Computed values

When ScGaHfO$_{5}$ (space group Pnma, #62) is calculated with r2SCAN, the net magnetization is 0.0 μB/atom.
When CrRuSbO7 (space group P1) is calculated with r2SCAN+U+rVV10 (remark: the magnetic order is undecided), the net magnetization is 0.0 μB/atom.